According to r²SCAN, AgAuZn intermetallic (Cm) has an average Bader volume of Ag of 16.3 Å^3, an average Bader volume of Au of 20.0 Å^3 and an average Bader volume of Zn of 12.4 Å^3.

At the r²SCAN level, Rh₂CuZn₆ intermetallic (C2/m) shows an average Bader volume of Rh of 17.0 Å^3, an average Bader volume of Cu of 11.8 Å^3 and an average Bader volume of Zn of 12.5 Å^3.

According to r²SCAN, Sc5Rh4Pt (P4/mmm) has an average Bader volume of Sc of 10.1 Å^3, an average Bader volume of Rh of 23.2 Å^3 and an average Bader volume of Pt of 24.6 Å^3.

At the r²SCAN level, silver rhodium selenide (AgRh₂Se₄) (Fd3̄m) shows an average Bader volume of Ag of 23.0 Å^3, an average Bader volume of Rh of 15.8 Å^3 and an average Bader volume of Se of 23.4 Å^3.

According to r²SCAN, titanium niobium germanide (Ti₃Nb₃Ge₂) (R32) has an average Bader volume of Ti of 11.6 Å^3, an average Bader volume of Nb of 18.3 Å^3 and an average Bader volume of Ge of 21.2 Å^3.

According to r²SCAN, Sr4Au2Zn (R-3m) has an average Bader volume of Sr of 24.7 Å^3, an average Bader volume of Au of 51.8 Å^3 and an average Bader volume of Zn of 33.2 Å^3.

According to r²SCAN, Eu₂In intermetallic (Pnma) has an average Bader volume of Eu of 26.4 Å^3 and an average Bader volume of In of 48.7 Å^3.

According to r²SCAN, Ni₂Al₅ intermetallic (C2/c) has an average Bader volume of Ni of 27.9 Å^3 and an average Bader volume of Al of 8.6 Å^3.

At the r²SCAN level, calcium carbide (CaC₆) (P6₃/mmc) shows an average Bader volume of Ca of 15.4 Å^3 and an average Bader volume of C of 9.5 Å^3.

At the r²SCAN+rVV10 level, yttrium indium gallium iodide (YIn₂GaI₆) (R3) shows an average Bader volume of Y of 16.0 Å^3, an average Bader volume of In of 34.5 Å^3, an average Bader volume of Ga of 23.9 Å^3 and an average Bader volume of I of 51.3 Å^3.

According to r²SCAN, Sc₃TiCo₂ intermetallic (Cmcm) has an average Bader volume of Sc of 13.5 Å^3, an average Bader volume of Ti of 15.7 Å^3 and an average Bader volume of Co of 24.8 Å^3.

At the r²SCAN level, WNiRh₂ intermetallic (Pmmn) shows an average Bader volume of W of 13.1 Å^3, an average Bader volume of Ni of 10.7 Å^3 and an average Bader volume of Rh of 14.7 Å^3.

According to r²SCAN, CaMgAg intermetallic (P6̄2m) has an average Bader volume of Ca of 15.8 Å^3, an average Bader volume of Mg of 12.4 Å^3 and an average Bader volume of Ag of 46.3 Å^3.

According to r²SCAN+rVV10, thallium mercury protactinium iodide (Tl₂HgPaI₆) (R3) has an average Bader volume of Tl of 32.9 Å^3, an average Bader volume of Hg of 46.6 Å^3, an average Bader volume of Pa of 22.4 Å^3 and an average Bader volume of I of 52.2 Å^3.

According to r²SCAN+U, ordered Zr₀.₅Ti₀.₅F₃ (R3̄m) has an average Bader volume of Zr of 10.0 Å^3, an average Bader volume of Ti of 10.9 Å^3 and an average Bader volume of F of 17.0 Å^3.

At the r²SCAN+U level, NaLi₂FeCO₇P (P2₁) shows an average Bader volume of Na of 8.2 Å^3, an average Bader volume of Li of 3.4 Å^3, an average Bader volume of Fe of 10.1 Å^3, an average Bader volume of C of 3.4 Å^3, an average Bader volume of P of 2.8 Å^3 and an average Bader volume of O of 15.4 Å^3.